- V_O–H complex near the m-HfO2(001)/a-SiO2 interface, d_int = 2.0 Å (in a-SiO2, from interface #1): HSE (remark: one site in one model; the passivant doesn't stay bonded at the defect; includes a wider rearrangement of the stack; not checked against measurements) binding energy (positive if bound) relative to interstitial H 3.2 Å into the amorphous SiO2 (Fermi level at the VBM of monoclinic HfO2) -0.58 eV